Mg2IrSi (P6_3/mmc) / DFT-r2SCAN / formation enthalpy -0.6 eV atom⁻¹
Ba5V5O14 (C2) / r2SCAN+U / formation enthalpy -2.9 eV atom⁻¹
FrCeS2 (R-3m) / r2SCAN+rVV10 / formation enthalpy -2.1 eV atom⁻¹
MoO(PO4) (Fdd2) / r2SCAN+U / formation enthalpy -2.2 eV atom⁻¹